According to harmonic transition-state theory on rev-vdW-DF2, H loss from adsorbed AlH(CH₃)₂ to give Al(CH₃)₂* and H* on the Al/Sc termination of Al₃Sc(111) after preadsorption of 8.6 Br atoms nm⁻² (1.16 nm² cell) (remark: this method missed its lab check on clean surfaces' barriers; the saddle has no imaginary mode on a rigid slab; any barrier to entering the layer is left out) has a common logarithm of the reaction probability per surface collision from the gas phase at 300 °C, layer blocking not included of 0.0.

At the harmonic transition-state theory on r2SCAN+rVV10//rev-vdW-DF2 level, CH₃CH₂I* dissociation to CH₂CH₂I* and H* on the PhEt-covered Mo(110) surface (1.7 PhEt/nm²) (1.75 nm² cell, PhEt: ethylbenzene) (remark: the same calculation in rev-vdW-DF2 missed its lab check on clean surfaces' barriers; the layer rearranges into a higher form than its reference, and a lower one may exist; the search may have missed a lower arrangement of the layer; any barrier to entering the layer is left out; the saddle is mainly another motion than the bond's breaking; may be too fast, as any rise to the separated fragments isn't counted; a reactant or product has no intact minimum; further bonds break past the saddle) shows a common logarithm of the reaction probability per surface collision from the gas phase at 300 °C, layer blocking not included of 0.0.

According to harmonic transition-state theory on RPBE//rev-vdW-DF2, the reaction HI* → H* + I* on Ru(0001) precovered with 1.9 (EtCp) per nm² (1.59 nm² cell) (remark: any barrier to entering the layer is left out) has a common logarithm of the reaction probability per surface collision from the gas phase at 300 °C, layer blocking not included of -7.4.

According to harmonic transition-state theory on rev-vdW-DF2, the reaction AlH(CH3)2* → AlH(CH3)* + CH3* on Al/Ni-terminated NiAl(110) precovered with 3.0 (EtCp) per nm² (1.64 nm² cell) (remark: this method missed its lab check on clean surfaces' barriers; the saddle has no imaginary mode on a rigid slab; any barrier to entering the layer is left out) has a common logarithm of the reaction probability per surface collision from the gas phase at 300 °C, layer blocking not included of -0.5.

According to harmonic transition-state theory on RPBE//rev-vdW-DF2, the reaction Co(Me-amd)2* → Co(CH3NC(CH3)NCH2)(Me-amd)* + H* on Co/Si-terminated CoSi(100) precovered with 6.4 Cl per nm² (1.56 nm² cell, Me-amd: N,N'-dimethylacetamidinate) (remark: the barrier may be far too high, as the path may not begin at the reactant's lowest pose; the surface itself rearranges; the layer rearranges into a higher form than its reference, and a lower one may exist; the barrier may be too low, as DFT didn't follow the whole path; may be too fast, as any rise to the separated fragments isn't counted) has a common logarithm of the reaction probability per surface collision from the gas phase at 300 °C, layer blocking not included of -34.3.

At the harmonic transition-state theory on RPBE//rev-vdW-DF2 level, the reaction Ni(CH2CHCH2)(Cp)* → Ni(CH2CHCH)(Cp)* + H* on Ni/Si-terminated NiSi(111) precovered with 2.6 N(CH3)2 per nm² (1.16 nm² cell) (remark: the layer rearranges into a higher form than its reference, and a lower one may exist; the barrier may be too low, as DFT didn't follow the whole path; any barrier to entering the layer is left out; may be too fast, as any rise to the separated fragments isn't counted) shows a common logarithm of the reaction probability per surface collision from the gas phase at 300 °C, layer blocking not included of -22.8.

At the harmonic transition-state theory on RPBE//rev-vdW-DF2 level, the dissociation of adsorbed SiH₄ into adsorbed SiH₃ and H on W-covered, Si-terminated tetragonal WSi₂(112) (18.5 W nm⁻²) (1.24 nm² cell) (remark: the surface itself rearranges; the layer rearranges into a higher form than its reference, and a lower one may exist; the layer is metastable; only an estimate, as no saddle converged) shows a log10 of the reaction probability per incident gas molecule at 300 °C of 0.0.

According to harmonic transition-state theory on RPBE//rev-vdW-DF2, the reaction Rh(EtCp)(cod)* → Rh(cyclo[CH2CH2CHCHCH2CHCHCH])(EtCp)* + H* on Rh(211) precovered with 7.9 O per nm² (1.78 nm² cell, cod: 1,5-cyclooctadiene) (remark: the layer rearranges into a higher form than its reference, and a lower one may exist; may be too fast, as any rise to the separated fragments isn't counted) has a common logarithm of the reaction probability per surface collision from the gas phase at 300 °C, layer blocking not included of -30.2.

According to harmonic transition-state theory on RPBE//rev-vdW-DF2, the reaction Ir(Me-amd)(CO)2* → Ir(CO)2* + Me-amd* on Ir(111) precovered with 5.6 NH per nm² (1.61 nm² cell, Me-amd: N,N'-dimethylacetamidinate) (remark: the layer has a lower arrangement that the search missed; the layer rearranges into a higher form than its reference, and a lower one may exist; the search may have missed a lower arrangement of the layer; may be too fast, as any rise to the separated fragments isn't counted) has a common logarithm of the reaction probability per surface collision from the gas phase at 300 °C, layer blocking not included of -16.0.

At the harmonic transition-state theory on RPBE//rev-vdW-DF2 level, the reaction PtCl2(CO)2* → PtCl2(CO)* + CO* on Si-terminated PtSi(011) (axes b < a < c) precovered with 2.5 H per nm² (1.58 nm² cell) (remark: a lower path, on which other bonds change too, may exist; any barrier to entering the layer is left out; may be too fast, as any rise to the separated fragments isn't counted) shows a common logarithm of the reaction probability per surface collision from the gas phase at 300 °C, layer blocking not included of -4.5.

At the harmonic transition-state theory on rev-vdW-DF2 level, the dissociation of adsorbed MoO₂Cl₂ into adsorbed MoOCl₂ and O on Cl-covered, Si-terminated tetragonal MoSi₂(112) (4.8 Cl nm⁻²) (1.24 nm² cell) (remark: this method missed its lab check on clean surfaces' barriers; the saddle has no imaginary mode on a rigid slab; the surface itself rearranges; the layer rearranges into a higher form than its reference, and a lower one may exist; may be too fast, as any rise to the separated fragments isn't counted) shows a common logarithm of the reaction probability per surface collision from the gas phase at 300 °C, layer blocking not included of 0.0.

According to harmonic transition-state theory on optB88-vdW//rev-vdW-DF2, the Ni(CH₂CHCH₂)(CH₂CCH₂)–H bond-breaking step Ni(CH₂CHCH₂)₂* → Ni(CH₂CHCH₂)(CH₂CCH₂)* + H* on Ni-terminated δ-Ni₂Si(100) (b < a < c) with 4.8 I nm⁻² preadsorbed (1.05 nm² cell) (remark: the same calculation in rev-vdW-DF2 missed its lab check on clean surfaces' barriers; the barrier may be too high, as the path starts above the reactants' lowest state; the layer rearranges into a higher form than its reference, and a lower one may exist; may be too fast, as any rise to the separated fragments isn't counted) has a common logarithm of the reaction probability per surface collision from the gas phase at 300 °C, layer blocking not included of -10.4.

According to harmonic transition-state theory on RPBE//rev-vdW-DF2, the reaction RuCp2* → Ru(Cp)* + (Cp)* on Al-terminated RuAl(100) precovered with 6.2 CH3 per nm² (1.61 nm² cell) (remark: the saddle has no imaginary mode on a rigid slab; a lower path may have been missed; DFT didn't follow the whole path; may be too fast, as any rise to the separated fragments isn't counted) has a common logarithm of the reaction probability per surface collision from the gas phase at 300 °C, layer blocking not included of -35.6.

At the harmonic transition-state theory on RPBE//rev-vdW-DF2 level, the reaction SiHCl3* → SiCl3* + H* on Si-terminated TaSi2(10-12) precovered with 7.9 CH3O per nm² (1.53 nm² cell) (remark: the layer has a lower arrangement that the search missed; the surface itself rearranges; counts from the reactant's rearranged layer; the search may have missed a lower arrangement of the layer; may include a further rebuilding of the surface; the barrier may be too low, as DFT didn't follow the whole path; may be too fast, as any rise to the separated fragments isn't counted) shows a common logarithm of the reaction probability per surface collision from the gas phase at 300 °C, layer blocking not included of -13.6.

At the harmonic transition-state theory on RPBE//rev-vdW-DF2 level, the reaction SiH₃N(CH₃)₂* → SiH₂N(CH₃)₂* + H* on Si-terminated NbSi₂(101̄2) precovered with 3.9 N(CH₃)₂ per nm² (1.53 nm² cell) (remark: the layer rearranges into a higher form than its reference, and a lower one may exist; getting through the layer probably has a higher barrier; no saddle, as the path falls straight to the products; may be too fast, as any rise to the separated fragments isn't counted) shows a common logarithm of the reaction probability per surface collision from the gas phase at 300 °C, layer blocking not included of -18.0.

At the harmonic transition-state theory on rev-vdW-DF2 level, the surface reaction SiH₃N(CH₃)₂* → SiH₂N(CH₃)₂* + H* over MnP-structured RhSi(011), Si-terminated, axes b < a < c, with a preadsorbed F density of 10.1 per nm² (1.58 nm² cell) (remark: this method missed its lab check on clean surfaces' barriers; the layer has a lower arrangement that the search missed; the surface itself rearranges; counts from the reactant's rearranged layer; may include a further rebuilding of the surface; any barrier to entering the layer is left out; may be too fast, as any rise to the separated fragments isn't counted) shows a common logarithm of the reaction probability per surface collision from the gas phase at 300 °C, layer blocking not included of 0.0.